DFT results

pristine am-InGaZnO4 surface, surface Zn atom (bonded to 3 O, and to O of the adsorbate; 0.7 Å below the adsorbate-free surface's top heavy atom; one of 3 alike) beside reacted Si(OEt)4 (split into C6H15O3Si (on O and Zn) and C2H5O (on Zn)), coverage 0.86 per nm² | PBEsol ΔSCF on r2SCAN+rVV10 geometries (remark: its lab check passed, but had no case like this; one small patch, and a learned potential made the glass; its calibration, in a metal, may not carry over; other products may be lower) | Zn 2p3/2 core-electron binding energy (CEBE) from the adsorbate-free substrate's vacuum level on a scale anchored to one measured line: 1027.48 eV
hydroxylated wurtzite ZnO(0001), with 5.6 bridging OH per nm², surface Zn atom (bonded to 3 O, and to N of the adsorbate; 0.7 Å below the adsorbate-free surface's top heavy atom) beside the adsorbed product of the step O-H* + Zr(NMe2)4 → O-Zr(NMe2)3* + HNMe2, coverage 0.92 per nm² | PBEsol ΔSCF on r2SCAN+rVV10 geometries (remark: its lab check passed, but had no case like this; the slab has an unscreened polarization field; the slab's own field lowers the top's lines by roughly 0.2 eV against the substrate's; its calibration, in a metal, may not carry over; the product may have lower forms) | Zn 2p3/2 core-electron binding energy (CEBE) from the adsorbate-free substrate's vacuum level on a scale anchored to one measured line: 1023.98 eV